First-principles data

| formula | space group | case | theory | remark | result |
|---|---|---|---|---|---|
| cubic Cu (copper) | Fm-3m, cubic | interstitial H paired with Ru substituting for Cu, 108-atom host supercell | PBEsol on rescaled r2SCAN geometries | not checked against measurements; only an order of magnitude, with no vibrational entropy | equilibrium log₁₀[c_pair/(c1 c2)] in dilute solution at 100 °C (c1 and c2 for unpaired atoms, all concentrations per host atom) 4.7; equilibrium log₁₀[c_pair/(c1 c2)] in dilute solution at 400 °C (c1 and c2 for unpaired atoms, all concentrations per host atom) 3.0 |
| Si(001)-(2×1)-Cl surface with the in-plane lattice strained +3.0% from its unstrained value | - | reaction SiH4(g) + Cl* → H* + SiH3Cl(g) (exchange with a surface group; the two bonds swap partners) at a surface Si atom, 2.51 nm² surface cell | r2SCAN+rVV10 | - | TS distance between the H and Si atoms that become bonded 1.62 angstrom; TS distance between the Si and Cl atoms that become bonded 2.49 angstrom; R(H-Si) in the transition-state geometry, bond broken 1.70 angstrom; R(Si-Cl) in the transition-state geometry, bond broken 2.47 angstrom; lower bound on ν‡ (imaginary mode, absolute value) 304 cm⁻¹ |
| β-Si3N4 (0001) surface with NH2 and NH densities of 6.0 and 6.0 nm⁻², respectively | - | reaction N-Hf(C5H5)(NMe2)2* + NH3 + NH3 → N-Hf(C5H5)(NH2)(NMe2)* + HNMe2 + NH3 (co-reactant's ligand exchange; following N-H* + HfCp(NMe2)3 → N-Hf(C5H5)(NMe2)2* + HNMe2; the grafted Hf is bonded to one NH of the surface), 1.50 nm² surface cell | r2SCAN+rVV10 | - | difference in zero-point energy between the transition state and the adsorbed state -0.08 eV; zero-point energy correction to the transition-state energy relative to the separated reactants 0.07 eV; zero-point correction to the co-adsorption energy of both molecules before reaction 0.15 eV; difference in zero-point energy between the separated products and the separated reactants (products minus reactants) 0.02 eV |
| a-Al2O3 with a surface OH coverage of 7.2 per nm² | - | ethanol adsorbed, 1.11 nm² supercell | transition-state theory on optB88-vdW//r2SCAN+rVV10 | not checked against measurements; one patch of a glass that a learned potential made; the slab has a lower form | Arrhenius parameter Ea of molecular desorption at 250 °C 1.05 eV; decadic logarithm of the molecular desorption rate constant in s⁻¹ at 150 °C 4.7; decadic logarithm of the molecular desorption rate constant in s⁻¹ at 250 °C 7.2; decadic logarithm of the molecular desorption rate constant in s⁻¹ at 350 °C 8.8; decadic logarithm of the molecular desorption rate constant in s⁻¹ at 450 °C 9.9 |
| aluminum cluster (n = 4) on a bare theta-phase TaN(0001) substrate with an tantalum-terminated surface | - | lowest in energy among the heaped or upright isomers | PBEsol | - | shortest Al-Al bond length in the cluster 2.54 angstrom; minimum distance to surface Ta atoms 2.64 angstrom; sum of the Bader charges of the cluster atoms 0.49 e; net Hirshfeld spin moment of the cluster 0.0 μ_B; E_adh, frozen free-cluster reference (positive = bound) 9.76 eV |
| hexagonal GaN (gallium(III) nitride) | P6_3mc, hexagonal | As_N at an a-type edge threading dislocation, Burgers vector 1/3⟨11-20⟩, line along [0001], glide plane (1-100), core structure: 5/7 ring, one defect per 10.4 Å of line | dielectric-dependent r2SCAN hybrid on r2SCAN geometries | the same calculation in r2SCAN missed its lab check in Si | Eb to the dislocation, attraction positive, EF − E_VBM = 51% of Eg, q = +2 at the core and 0 in the bulk 3.05 eV |
| monoclinic ZrO2, space group P21/c, doped with erbium (6.25% of cation sites) and containing 1.56% compensating oxygen vacancies | - | epitaxially strained to the (001) plane of the polar phase at 0% biaxial strain, in its own lowest-energy orientation, single Zr30Er2O63 SQS | r2SCAN+rVV10 | - | mean qB(Er) 2.21 e; mean qB(Zr) 2.68 e; mean qB(O) -1.34 e |
| cubic strontium titanium oxide | Pm-3m, cubic | molybdenum interstitial (Mo_i) | r²SCAN | the spin is unsure; a lower state may be missing | Mo local moment for q = +1 (PAW sphere) 2.52 μ_B |
| amorphous InGaZnO_x (In/Ga/Zn molar ratio 3/1/2) | - | O atom (bonded to 2 In and 2 Zn; to 1 In and 2 Zn without the defect; 2.87 Å from the defect) at an O vacancy (charge +2; the missing O was bonded to 1 In, 1 Ga and 2 Zn; nearest metals Zn at 2.3 Å, In at 2.7 Å, Zn at 2.7 Å, Ga at 2.9 Å and Ga at 3.3 Å) | HSE06 on r2SCAN geometries | such values missed their lab check; a learned potential made the glass | nuclear quadrupole coupling constant C_Q of ¹⁷O 4.68 MHz |
| ferroelectric orthorhombic hafnium dioxide | - | nitrogen on the oxygen site (NO), most stable configuration of each charge state | HSE06 | not checked against measurements | charge-state -1 relaxation volume, Fermi level pinned to the valence band edge 2.7 Å3; relaxation volume for q = -1, EF at the CBM 1.3 Å3; sensitivity of the defect formation energy to biaxial tensile strain in the (001) plane, charge state -1, electron chemical potential at the VBM -33 meV/%; rate of change of formation energy with axial tensile strain, stress applied along [100] only, charge -1, electron chemical potential at the valence band maximum 15 meV/% |
| Al(C2H5)3* + Ti(CH3)Cl3* -> Al(C2H5)3Cl* + Ti(CH3)Cl2* on γ-TiAl(110) with Al termination | - | - | harmonic transition-state theory on rev-vdW-DF2 | this method missed its lab check on barriers; the saddle is only one stage's, and another may be higher; DFT didn't follow the whole path | log10(kf/s⁻¹) at 200 °C, per site at unit coverages 6.8; log10(kf/s⁻¹) at 300 °C, per site at unit coverages 8.1; log10(kf/s⁻¹) at 400 °C, per site at unit coverages 9.1; log₁₀(k_−1/s⁻¹), reverse step, per site with θ = 1 for each reacting adsorbate, T = 300 °C 10.8 |
| amorphous InGaZnO_x (In/Ga/Zn molar ratio 2/2/1) | - | In atom (bonded to 6 O and 1 H; to 6 O without the defect; 2.02 Å from the defect) at interstitial H (charge -1; as H on metal; nearest metals In at 1.8 Å, In at 2.0 Å, Ga at 2.8 Å, In at 3.1 Å and Zn at 3.2 Å) | HSE06 on r2SCAN geometries | such values missed their lab check, which had only other elements; a learned potential made the glass; usually not the lowest form at this charge | ¹¹⁵In C_Q 163 MHz |
| amorphous InGaZnO_x (In/Ga/Zn molar ratio 2/1/1) | - | In atom (neighbours O at 2.09, 2.12, 2.19, 2.24 and 2.33 Å; H at 2.07 Å; nearest metal Zn at 3.05 Å; 2.07 Å from the defect) at interstitial H (charge 0; as H on metal; nearest metals Zn at 1.7 Å, In at 2.1 Å, Zn at 2.6 Å, In at 2.8 Å and In at 3.0 Å) | r²SCAN | a learned potential made the glass; the structure isn't a minimum in HSE06; this form is never the stable one in HSE06 | s-channel spin population in the atom's projector augmented-wave sphere -0.004 electrons; atomic p spin population (PAW sphere) 0.002 electrons; d-projected spin population within the atomic PAW sphere 0.008 electrons |
| dissociative electron capture by gaseous C2F6 to give CF3⁻ and CF3 | - | parent molecule: hexafluoroethane | CCSD(T)//ωB97X-D3(BJ) | not checked against measurements | thermochemical onset at 0 K 2.43 eV |
| reaction Ru(cymene)(chd)(g) + 5 HCHO(g) → Ru(s) + 8 C2H2(g) + 5 CO(g) + 8 H2(g) | - | chd: 1,3-cyclohexadiene, cymene: p-cymene | rev-vdW-DF2 | this method missed its lab check, putting depositions too far uphill | electronic energy of reaction 22.23 eV; reaction free energy ΔG(T = 200 °C, pi = 1 bar for each gas) 9.36 eV; reaction free energy ΔG(T = 300 °C, pi = 1 bar for each gas) 7.15 eV; reaction free energy ΔG(T = 400 °C, pi = 1 bar for each gas) 4.91 eV |
| clean molybdenum (110) surface | - | reaction Mo(cht)(CO)3 → Mo(cht)(CO)2* + CO* (Mo(cht)(CO)3 = tricarbonyl(cycloheptatriene)molybdenum) at a full inhibitor layer of 3-hexyne (bound by hexyne → C6H9* + ½ H2; 3.3 per nm²), 1.54 nm² supercell | optB88-vdW//r2SCAN+rVV10 | not checked against measurements | ΔE_rxn (separated reactants → adsorbed products) -0.37 eV |
| isolated Mn⁰–Tc⁰ atom pair | - | unrestricted formalism, lowest electronic state obtained | scalar-relativistic LDA | unlike r2SCAN's | 2M_S at R = 0.5 Å 0.00 |
| CCHCCHC* decomposition to CCHC* and CHC* over the Si-terminated (210) facet of TiSi (lattice parameters ordered b < c < a) | - | - | optB88-vdW//rev-vdW-DF2 | not checked against measurements | ΔE of reaction with adsorbates at infinite separation 0.41 eV |
| gas-phase oxidative addition of H2 to RuCl4 to form RuH2Cl4 | - | - | ωB97X-D3(BJ) | a structure keeps a stray imaginary mode; spin-contaminated; a species has a lower, rearranged form; the bond is only partly broken in the product | cleaved H-H bond distance in the product 1.05 angstrom; H–H Mayer bond order in the product (cleaved bond) 0.34; length of the newly formed Ru–H bond in the product 1.58 angstrom; MBO of the newly formed Ru–H bond in the product 0.61; Hirshfeld atomic charge q(Ru) in the product 0.54 e |
| gas-phase reaction MoO2(acac)2 → MoO2(CH3C(O)CHC(CH2)O) + Hacac | - | Hacac: acetylacetone (enol), acac: acetylacetonate | transition-state theory on r2SCAN-D4//PBE0-D3(BJ) with Lindemann falloff | the same calculation in ωB97M-V missed its lab check on main-group rates; the saddle lies below the separated products | log10 k (s⁻¹) at 300 °C in 100 Pa N2 -2.7 |
| decomposition of adsorbed cyclic CH(O)CHCHCHCH to adsorbed cyclopentadienyl and adsorbed atomic oxygen on the (111) surface of nickel | - | - | RPBE//rev-vdW-DF2 | not checked against measurements | ΔE of reaction with adsorbates at infinite separation -1.07 eV |
| α-cristobalite SiO2(101) surface with a coverage of 4.9 F/nm² | - | etch step (*O)SiF3 + HF(g) + H2O(g) → *OH + H2O(g) + SiF4(g) (HF breaking the last Si-O back bond, with H2O as the proton's relay; once the site has reacted with 2 HF), 1.63 nm² surface cell | HSE06-D3(BJ)//r2SCAN+rVV10 | r2SCAN+rVV10 missed its lab check on barriers; a higher saddle may lie on the way; the saddle covers only a later part of the step; the saddle covers only part of the step | reverse barrier height measured from the adsorbed product state 0.77 eV |
| wurtzite GaN doped with 33.3% Sb on the cation sites | - | zero stress, single Ga32Sb16N48 SQS, monodomain state | HSE06 | not checked against measurements | piezoelectric tensor element e31 -0.75 C/m2; piezoelectric tensor element e15 0.03 C/m2; clamped-film piezoelectric coefficient e31,f 0.04 C/m2 |
| Ti substituting for Si at the metastable form of the coincidence interface of C54 TiSi2(001) with N-terminated wurtzite AlN(000-1) | - | substituting on the most compressed Si site, one antisite atom per 0.79 nm², matched at 4:9 surface cells, rotated by 0.1°, AlN strained by 2.5% and 1.9%, with a the shortest axis and c the longest | r²SCAN | not checked against measurements; an idealized interface, with no sites tried inside the AlN; the clean interface may be only metastable | segregation energy from substitutional solution in the TiSi2 bulk (negative when the solute is bound) 0.35 eV |